Simulation summary

La3RhAg2In3 (space group P31m), Sn substituting for In, 1 in 9 by optB88-vdW (remark: doubtful: it includes the strain energy of another functional's geometry) -> energy of substitution -0.44 eV
HfPtSe3Te (space group Cm), sheet, 1 layer by rVV10 -> density of states within about 0.2 eV of the Fermi energy 0.294 states/eV per atom
Cd3ZnSn2O8 (space group Pm), neutral Sn vacancy (site 2 of 2), 28-atom cell, from the pure elements by HSE (remark: doubtful: it includes the strain energy of another functional's geometry) -> ΔEf 11.66 eV
Pt3AuSb8 (space group R-3, rhombohedral), Sn-on-Sb substitution (next to 1 Au, 2 Pt and 1 Sb), substitution level 1/16 by WC (remark: doubtful: it includes the strain energy of another functional's geometry) -> energy of substitution -0.13 eV
CdMn2Br6, neutral Br vacancy in a sheet, 36-site supercell by HSEsol -> electron affinity (EA) 3.26 eV
Nb3V8Ru (space group R3m, rhombohedral) by HSE -> formation energy from the elements -0.12 eV/atom
Al3As2Sb (space group P1), Sn substituting for Al (site 4 of 6), 1 in 12 by LDA -> calculated width of the largest electronic gap close to EF 0.321 eV, calculated HOMO-LUMO gap 0.000 eV
Nb3Cr (space group Fm-3m), (110) surface, 6.7 Å film by r²SCAN+SOC -> γ_surf 2.42 J/m2
HfNAt (space group Pmmn, orthorhombic), sheet, 2L by r²SCAN+D3(BJ) -> cleavage energy Ecl 0.29 J/m2
Fr2NaFeCl6(110) surface (space group Fm-3m, cubic), film 7.3 angstroms in thickness by GGA-PBEsol (remark: doubtful: the result may have an error that comes from the set-up or the analysis) -> largest on-site spin moment 3.832 μB
In5AlP5Sb (space group P3m1), Ge substituting for P (site 2 of 5), 1 in 15 by LDA (remark: doubtful: it includes the strain energy of another functional's geometry) -> energy of substitution 1.15 eV
cubic BaF2 (space group Fm-3m), neutral He interstitial, 24-atom cell by HSE -> maximum atomic displacement in the host lattice 0.013 Å
InSbSe (space group Cm) by PBEsol+D3(BJ) -> directionally averaged hole effective mass (harmonic mean) 0.625 m_e
Na3ScF6 (space group P21/c), (001) surface, 16.2 Å film by LDA -> electron affinity (EA) 1.53 eV
Ti3Mo4RuN8 (space group Cm, monoclinic), neutral Ti vacancy (site 2 of 3), 32-site supercell by HSE12 -> density of states within about 0.4 eV of the Fermi energy 0.208 states/eV per atom
Ba3HfTiMnO9 (space group P3m1, trigonal) by LDA+U -> magnetization M 0.20 Bohr magnetons per atom
CuTeSe(001) surface (space group P213, cubic), film 12.6 angstroms in thickness by GGA-PBEsol -> γ_surf 0.25 J/m2
MgMnPd6(100) surface (space group I4mm, tetragonal), film 3.9 angstroms in thickness by r²SCAN -> density of states within about 0.2 eV of the Fermi energy 0.590 states/eV per atom, spin polarization around the Fermi energy 0.47 %, largest on-site spin moment 4.224 μB
Sc2Sb2Se3Te3 (space group Cm), sheet, 1 layer by r²SCAN+rVV10 (remark: doubtful: it includes the strain energy of another functional's geometry) -> formation energy from the elements -0.80 eV/atom
CoPt3Ni4 (space group P4/mmm, tetragonal), Fe-on-Pt substitution (site 1 of 2), 8.33% Fe doping by GGA-PBEsol -> unit-cell edge length a 2.633 Å, c lattice constant 14.07 Å, average nearest-neighbor distance at the 12-coordinate dopant site 2.579 Å, per-atom volume change ΔV/V0 -0.889 %
Pb2Sn2SeTe3 (space group C2/m, monoclinic) by GGA-PBEsol -> formation energy from the elements -0.36 eV/atom
rock-salt mercury telluride (space group Fm-3m, cubic) by r²SCAN -> bulk elastic modulus 54 GPa [experiment: HgTe (zincblende, F-43m): bulk modulus = 42.3 GPa]
Rb2Ag2CdHgSe4 (space group C222) by r²SCAN -> formation energy from the elements -0.71 eV/atom
D022 vanadium trialuminide, Sc-on-vanadium substitution, substitution level 1/9 by LDA -> density of states within about 0.4 eV of the Fermi energy 0.321 states/eV per atom